Calculated properties

compound & symmetry & method & density [g/cm^3] & signed distance to the hull of all other phases (positive above) [meV per atom] & crystal binding energy relative to isolated atoms [eV/atom] & Fermi-level density of states [per eV per atom] \\
\hline
tetragonal Ta₃Te₂ & I4/mmm & r2SCAN+rVV10 & 11.86 & 7 & 6.29 & 0.45 \\